Computed values

At the HSE06 on r2SCAN+rVV10 geometries level, 4L GaS (AbbA BccB CaaC AccA stacking) (registry given bottom first, anions in caps) (remark: not checked against measurements) shows a layer-projected weight of the conduction band minimum (CBM) on layer 1 from the bottom of 10 %, a layer-projected weight of the conduction band minimum (CBM) on layer 2 from the bottom of 29 %, a layer-projected weight of the conduction band minimum (CBM) on layer 3 from the bottom of 42 % and a layer-projected weight of the conduction band minimum (CBM) on layer 4 from the bottom of 19 %.